Within harmonic transition-state theory on RPBE//rev-vdW-DF2, the surface reaction RuH2(PF3)_ads → RuH(PF3)_ads + H_ads on single-crystal Ru(0001) (remark: a bond is so stretched that an adsorbate may be little more than its pieces; a ligand is bound by another atom than usual; the barrier may be too low, as DFT didn't follow the whole path) is found to have a log10 of the backward rate constant in s⁻¹ (300 °C, per site at unit coverages) of 10.4.
Within harmonic transition-state theory on RPBE//rev-vdW-DF2, the surface reaction Zn(C2H5)2(ads) + MoO2F2(ads) → Zn(C2H5)2F(ads) + MoO2F(ads) on Mo(110) (remark: a bond is so stretched that an adsorbate may be little more than its pieces; a lower path, on which other bonds change too, may exist; only an estimate, as no saddle converged) is found to have a log10 of the backward rate constant in s⁻¹ (300 °C, per site at unit coverages) of 7.8.
Co(CH2CHCH2)(a) → Co(a) + CH2CHCH2(a) on the CoAl(110) surface terminated by both Al and Co was studied in harmonic transition-state theory on RPBE//rev-vdW-DF2 (remark: may include the slab's own magnetism; the program warned about an electronic state; the saddle has no imaginary mode on a rigid slab), where its log10 of the backward rate constant in s⁻¹ (300 °C, per site at unit coverages) equals 5.9.
Within harmonic transition-state theory on rev-vdW-DF2, the reaction AlH(N(CH3)3)* → AlH* + N(CH3)3* on Ir(111) (remark: this method missed its lab check on barriers; the barrier may be far too high, as the path may not begin at the reactant's lowest pose) is found to have a log10 of the backward rate constant in s⁻¹ (300 °C, per site at unit coverages) of 6.2.
Within harmonic transition-state theory on RPBE//rev-vdW-DF2, the reaction SiBr3CH3* → SiBr3* + CH3* on Si-terminated C49-TiSi2(021) (axes a < c < b) is found to have a log10 of the backward rate constant in s⁻¹ (300 °C, per site at unit coverages) of -4.0 and a log10 of the reaction probability per collision from the gas (300 °C) of -21.4.
Within harmonic transition-state theory on optB88-vdW//rev-vdW-DF2, the surface reaction Mo(C6H6)(NH3)(ads) → Mo(C6H6)(NH2)(ads) + H(ads) on the Mo/N-terminated (001) plane of β-Mo2N (remark: the same calculation in rev-vdW-DF2 missed its lab check on barriers) is found to have a log10 of the backward rate constant in s⁻¹ (300 °C, per site at unit coverages) of -0.6.
Within harmonic transition-state theory on rev-vdW-DF2, the dissociation AlH2(Me-amd)* → AlH2* + Me-amd* on the Cu(111) surface (Me-amd: N,N'-dimethylacetamidinate) (remark: this method missed its lab check on barriers; DFT didn't follow the whole path; a reactant or product has no intact minimum) is found to have a log10 of the backward rate constant in s⁻¹ (300 °C, per site at unit coverages) of 11.7.
the reaction SiCl* + H* → HCl* + Si* on Co/Si-terminated CoSi(100) precovered with 16.2 Si per nm² (lateral cell area: 1.17 nm²) was studied in harmonic transition-state theory on optB88-vdW//rev-vdW-DF2 (remark: the same calculation in rev-vdW-DF2 missed its lab check on clean surfaces' barriers; the surface itself rearranges; the layer rearranges into a lower form than its reference; the barrier may be far too high, as the path may not begin at the reactant's lowest pose; the layer is metastable), where its log10 of the backward rate constant in s⁻¹ (300 °C, per site at unit coverages) equals 2.8.